Simulation summary

crystal; method; Bi-L bond length in the reactant (L = leaving ligand, bound through O) [angstrom]; total bond order to the leaving ligand (Wiberg-Mayer analysis); compliance-based force constant of the bond that breaks [N/m]; Q_Bader(L), L = leaving ligand, reactant geometry [e]; bond snapping energy (electronic, unrelaxed fragments) [kJ/mol]
gas-phase reaction Bi(OiPr)3 → Bi(OiPr)2 + OiPr; PBE0-D3(BJ); 2.053; 0.74; 265; -0.60; 301
the gas-phase reaction BiCl2(OiPr) → BiCl2 + OiPr; PBE0-D3(BJ); 2.021; 0.81; 307; -0.55; 287